cubic diamond (carbon), Y$_{\mathrm{C}}$ center, charge +2, spin 3/2, about C3v symmetry, nucleus: C with 4 C at 1.52 to 1.55 Å, 2.21 Å from the atom with the most spin, mean of 3 alike | PBEsol on HSE06 geometries (remark: the ground state is unsure) | carbon-13 contact hyperfine coupling 7.51 MHz | dipolar part of the ¹³C hyperfine interaction, (A∥ − A$_{iso}$)/2 1.48 MHz | Voronoi spin population of the atom 0.034 electrons
4H-silicon carbide, (Be$_{\mathrm{Si}}$–Al$_{\mathrm{Si}}$) defect complex, 4H polytype, charge -1, spin 1, on the hexagonal site of Si and the hexagonal site of Si, about C1 symmetry, nucleus: C with 2 Si at 1.84 to 1.85 Å, 1 Be at 1.85 Å and 1 Al at 2.00 Å, 3.2 Å from the atom with the most spin | PBEsol on HSE06 geometries (remark: the ground state is unsure) | carbon-13 contact hyperfine coupling 15.7 MHz | dipolar part of the ¹³C hyperfine interaction, (A∥ − A$_{iso}$)/2 12.5 MHz | Voronoi spin population of the atom 0.339 electrons